{"compound": "(101)-oriented α-cristobalite SiO2 with a single-silanol surface concentration of 4.9 × 10¹⁴ cm⁻²", "system": "N atom (in C6H18N3O3Sn; bonded to 2 C and Sn; accepting an H bond from O; one of 3 alike) of the adsorbed product of the step O-Sn(NMe2)3* + O3 → O-Sn(NMe2)2(NMeCH2-OOOH)* (earlier: Sn(NMe2)4 binds at O-H and loses NMe2 as HNMe2), surface coverage 0.61 nm⁻²", "method": "r²SCAN ΔSCF on r²SCAN+rVV10 geometries", "remark": "not checked against measurements; the product may have lower forms", "N 1s BE shift vs. N bonded to 2 C and Sn in Sn(NMe2)4(g) [eV]": 1.16, "N 1s BE shift (initial-state only, vs. N bound to 2 C and Sn in TDMASn gas) [eV]": 1.71, "final-state (screening) part of the N 1s shift (relative to N bonded to 2 C and Sn in gaseous Sn(NMe2)4) [eV]": -0.55}